| Crystal | Theory | Remark | Result |
|---|---|---|---|
| amorphous Sb25Te38Se37 | r2SCAN+rVV10 | a learned potential made the glass; this method failed its lab check; its conductivities tend to be low | κ_AF at 600 K 0.154 W m-1 K-1 |
| non-crystalline 78.4HfO2·13.6Lu2O3·8ZrO2 | r2SCAN+rVV10 | a learned potential made the glass; this method failed its lab check; its conductivities tend to be low | κ_AF at 600 K 0.926 W m-1 K-1 |
| non-crystalline 66ZnO·17HfO2·17SnO2 | r2SCAN+rVV10 | a learned potential made the glass; this method failed its lab check; its conductivities tend to be low | κ_AF at 600 K 0.924 W m-1 K-1 |
| non-crystalline 59.9ZrO2·11.4Ta2O5·20.4TiO2·8.4Al2O3 | r2SCAN+rVV10 | a learned potential made the glass; this method failed its lab check; its conductivities tend to be low | κ_AF at 600 K 1.14 W m-1 K-1 |
| amorphous As25S75 | r2SCAN+rVV10 | a learned potential made the glass; this method failed its lab check; its conductivities tend to be low | κ_AF at 100 K 0.133 W m-1 K-1; κ_AF at 150 K 0.144 W m-1 K-1; κ_AF at 200 K 0.149 W m-1 K-1; κ_AF at 250 K 0.152 W m-1 K-1; κ_AF at 400 K 0.155 W m-1 K-1; κ_AF at 500 K 0.156 W m-1 K-1 |
| non-crystalline 57Ta2O5·43Al2O3 | r2SCAN+rVV10 | a learned potential made the glass; this method failed its lab check; its conductivities tend to be low | κ_AF at 100 K 0.352 W m-1 K-1; κ_AF at 150 K 0.497 W m-1 K-1; κ_AF at 200 K 0.606 W m-1 K-1; κ_AF at 250 K 0.688 W m-1 K-1; κ_AF at 400 K 0.830 W m-1 K-1; κ_AF at 500 K 0.878 W m-1 K-1 |
| non-crystalline Si45C22N11H22 (at.%, mass density 2.372 g cm⁻³) | r2SCAN+rVV10 | a learned potential made the glass; this method failed its lab check; its conductivities tend to be low | κ_AF at 100 K 0.375 W m-1 K-1; κ_AF at 150 K 0.559 W m-1 K-1; κ_AF at 200 K 0.687 W m-1 K-1; κ_AF at 250 K 0.776 W m-1 K-1; κ_AF at 400 K 0.922 W m-1 K-1; κ_AF at 500 K 0.969 W m-1 K-1 |
| non-crystalline Ge24As41Te27Se8 | r2SCAN+rVV10 | a learned potential made the glass; this method failed its lab check; its conductivities tend to be low | κ_AF at 100 K 0.136 W m-1 K-1; κ_AF at 150 K 0.143 W m-1 K-1; κ_AF at 200 K 0.147 W m-1 K-1; κ_AF at 250 K 0.148 W m-1 K-1; κ_AF at 400 K 0.150 W m-1 K-1; κ_AF at 500 K 0.150 W m-1 K-1 |
| non-crystalline 73.4HfO2·26.6Al2O3 | r2SCAN+rVV10 | a learned potential made the glass; this method failed its lab check; its conductivities tend to be low | κ_AF at 100 K 0.377 W m-1 K-1; κ_AF at 150 K 0.557 W m-1 K-1; κ_AF at 200 K 0.704 W m-1 K-1; κ_AF at 250 K 0.816 W m-1 K-1; κ_AF at 400 K 1.00 W m-1 K-1; κ_AF at 500 K 1.07 W m-1 K-1 |
| non-crystalline Si81N12O7 (mass density 2.475 g cm⁻³) | r2SCAN+rVV10 | a learned potential made the glass; this method failed its lab check; its conductivities tend to be low | κ_AF at 100 K 0.432 W m-1 K-1; κ_AF at 150 K 0.584 W m-1 K-1; κ_AF at 200 K 0.674 W m-1 K-1; κ_AF at 250 K 0.728 W m-1 K-1; κ_AF at 400 K 0.801 W m-1 K-1; κ_AF at 500 K 0.820 W m-1 K-1 |
| non-crystalline 53SiO2·47MgO | r2SCAN+rVV10 | a learned potential made the glass; this method failed its lab check; its conductivities tend to be low | κ_AF at 600 K 1.27 W m-1 K-1 |
| non-crystalline Si50N39H11 (at.%, mass density 2.552 g cm⁻³) | r2SCAN+rVV10 | a learned potential made the glass; this method failed its lab check; its conductivities tend to be low | κ_AF at 100 K 0.422 W m-1 K-1; κ_AF at 150 K 0.630 W m-1 K-1; κ_AF at 200 K 0.777 W m-1 K-1; κ_AF at 250 K 0.880 W m-1 K-1; κ_AF at 400 K 1.05 W m-1 K-1; κ_AF at 500 K 1.10 W m-1 K-1 |
| non-crystalline Ge25Sb45Te16Se14 | r2SCAN+rVV10 | a learned potential made the glass; this method failed its lab check; its conductivities tend to be low | κ_AF at 600 K 0.161 W m-1 K-1 |
| non-crystalline 35.1Ta2O5·64.9HfO2 | r2SCAN+rVV10 | a learned potential made the glass; this method failed its lab check; its conductivities tend to be low | κ_AF at 100 K 0.378 W m-1 K-1; κ_AF at 150 K 0.513 W m-1 K-1; κ_AF at 200 K 0.615 W m-1 K-1; κ_AF at 250 K 0.692 W m-1 K-1; κ_AF at 400 K 0.824 W m-1 K-1; κ_AF at 500 K 0.867 W m-1 K-1 |
| non-crystalline Hf0.7Sc0.3O0.74N0.74 | r2SCAN+rVV10 | a learned potential made the glass; this method failed its lab check; its conductivities tend to be low | κ_AF at 100 K 0.395 W m-1 K-1; κ_AF at 150 K 0.540 W m-1 K-1; κ_AF at 200 K 0.653 W m-1 K-1; κ_AF at 250 K 0.737 W m-1 K-1; κ_AF at 400 K 0.875 W m-1 K-1; κ_AF at 500 K 0.918 W m-1 K-1 |
| non-crystalline Si33Te67 | r2SCAN+rVV10 | a learned potential made the glass; this method failed its lab check; its conductivities tend to be low | κ_AF at 100 K 0.104 W m-1 K-1; κ_AF at 150 K 0.110 W m-1 K-1; κ_AF at 200 K 0.114 W m-1 K-1; κ_AF at 250 K 0.116 W m-1 K-1; κ_AF at 400 K 0.119 W m-1 K-1; κ_AF at 500 K 0.120 W m-1 K-1 |
| amorphous Ga20S44Se36 | r2SCAN+rVV10 | a learned potential made the glass; this method failed its lab check; its conductivities tend to be low | κ_AF at 100 K 0.145 W m-1 K-1; κ_AF at 150 K 0.155 W m-1 K-1; κ_AF at 200 K 0.160 W m-1 K-1; κ_AF at 250 K 0.162 W m-1 K-1; κ_AF at 400 K 0.165 W m-1 K-1; κ_AF at 500 K 0.166 W m-1 K-1 |
| non-crystalline 58ZnO·31SnO2·11MgO | r2SCAN+rVV10 | a learned potential made the glass; this method failed its lab check; its conductivities tend to be low | κ_AF at 600 K 0.922 W m-1 K-1 |
| amorphous Si66Ca34 oxynitride with 26% N | r2SCAN+rVV10 | a learned potential made the glass; this method failed its lab check; its conductivities tend to be low | κ_AF at 100 K 0.446 W m-1 K-1; κ_AF at 150 K 0.624 W m-1 K-1; κ_AF at 200 K 0.746 W m-1 K-1; κ_AF at 250 K 0.832 W m-1 K-1; κ_AF at 400 K 0.980 W m-1 K-1; κ_AF at 500 K 1.03 W m-1 K-1 |
| Si-O-N glass (N/(N+O) = 0.55) | r2SCAN+rVV10 | a learned potential made the glass; this method failed its lab check; its conductivities tend to be low | κ_AF at 100 K 0.467 W m-1 K-1; κ_AF at 150 K 0.733 W m-1 K-1; κ_AF at 200 K 0.935 W m-1 K-1; κ_AF at 250 K 1.09 W m-1 K-1; κ_AF at 400 K 1.36 W m-1 K-1; κ_AF at 500 K 1.46 W m-1 K-1 |
| amorphous Ta59Al28Bi13 oxide | r2SCAN+rVV10 | a learned potential made the glass; this method failed its lab check; its conductivities tend to be low | κ_AF at 100 K 0.320 W m-1 K-1; κ_AF at 150 K 0.436 W m-1 K-1; κ_AF at 200 K 0.522 W m-1 K-1; κ_AF at 250 K 0.586 W m-1 K-1; κ_AF at 400 K 0.699 W m-1 K-1; κ_AF at 500 K 0.737 W m-1 K-1 |
| non-crystalline Si50C36N14 (at.%, mass density 2.302 g cm⁻³) | r2SCAN+rVV10 | a learned potential made the glass; this method failed its lab check; its conductivities tend to be low | κ_AF at 100 K 0.407 W m-1 K-1; κ_AF at 150 K 0.626 W m-1 K-1; κ_AF at 200 K 0.780 W m-1 K-1; κ_AF at 250 K 0.886 W m-1 K-1; κ_AF at 400 K 1.05 W m-1 K-1; κ_AF at 500 K 1.10 W m-1 K-1 |
| non-crystalline Si0.69Y0.31O1.342N0.335 | r2SCAN+rVV10 | a learned potential made the glass; this method failed its lab check; its conductivities tend to be low | κ_AF at 600 K 0.978 W m-1 K-1 |
| non-crystalline (TiO2)0.64(SiO2)0.36 | r2SCAN+rVV10 | a learned potential made the glass; this method failed its lab check; its conductivities tend to be low | κ_AF at 100 K 0.470 W m-1 K-1; κ_AF at 150 K 0.671 W m-1 K-1; κ_AF at 200 K 0.816 W m-1 K-1; κ_AF at 250 K 0.922 W m-1 K-1; κ_AF at 400 K 1.11 W m-1 K-1; κ_AF at 500 K 1.17 W m-1 K-1 |
| non-crystalline Ge31Te69 | r2SCAN+rVV10 | a learned potential made the glass; this method failed its lab check; its conductivities tend to be low | κ_AF at 600 K 0.127 W m-1 K-1 |
| non-crystalline Si0.91Ca0.09O1.184N0.484 | r2SCAN+rVV10 | a learned potential made the glass; this method failed its lab check; its conductivities tend to be low | κ_AF at 100 K 0.445 W m-1 K-1; κ_AF at 150 K 0.655 W m-1 K-1; κ_AF at 200 K 0.807 W m-1 K-1; κ_AF at 250 K 0.918 W m-1 K-1; κ_AF at 400 K 1.12 W m-1 K-1; κ_AF at 500 K 1.19 W m-1 K-1 |
| non-crystalline Sb33Te35Se32 | r2SCAN+rVV10 | a learned potential made the glass; this method failed its lab check; its conductivities tend to be low | κ_AF at 100 K 0.157 W m-1 K-1; κ_AF at 150 K 0.165 W m-1 K-1; κ_AF at 200 K 0.168 W m-1 K-1; κ_AF at 250 K 0.170 W m-1 K-1; κ_AF at 400 K 0.172 W m-1 K-1; κ_AF at 500 K 0.172 W m-1 K-1 |
| non-crystalline Ge48Sb14Te38 | r2SCAN+rVV10 | a learned potential made the glass; this method failed its lab check; its conductivities tend to be low | κ_AF at 100 K 0.156 W m-1 K-1; κ_AF at 150 K 0.164 W m-1 K-1; κ_AF at 200 K 0.167 W m-1 K-1; κ_AF at 250 K 0.168 W m-1 K-1; κ_AF at 400 K 0.170 W m-1 K-1; κ_AF at 500 K 0.170 W m-1 K-1 |
| non-crystalline Ge34Sb34Te32 | r2SCAN+rVV10 | a learned potential made the glass; this method failed its lab check; its conductivities tend to be low | κ_AF at 600 K 0.163 W m-1 K-1 |
| non-crystalline Ge15Si21Te56Se8 | r2SCAN+rVV10 | a learned potential made the glass; this method failed its lab check; its conductivities tend to be low | κ_AF at 100 K 0.114 W m-1 K-1; κ_AF at 150 K 0.119 W m-1 K-1; κ_AF at 200 K 0.121 W m-1 K-1; κ_AF at 250 K 0.122 W m-1 K-1; κ_AF at 400 K 0.123 W m-1 K-1; κ_AF at 500 K 0.124 W m-1 K-1 |
| non-crystalline C72H28 (at.%, mass density 2.498 g cm⁻³) | r2SCAN+rVV10 | a learned potential made the glass; the glass is under strong stress; this method failed its lab check; its conductivities tend to be low | κ_AF at 600 K 2.65 W m-1 K-1 |
| non-crystalline Si84N8H8 (at.%, mass density 2.337 g cm⁻³) | r2SCAN+rVV10 | a learned potential made the glass; this method failed its lab check; its conductivities tend to be low | κ_AF at 100 K 0.434 W m-1 K-1; κ_AF at 150 K 0.570 W m-1 K-1; κ_AF at 200 K 0.648 W m-1 K-1; κ_AF at 250 K 0.695 W m-1 K-1; κ_AF at 400 K 0.757 W m-1 K-1; κ_AF at 500 K 0.773 W m-1 K-1 |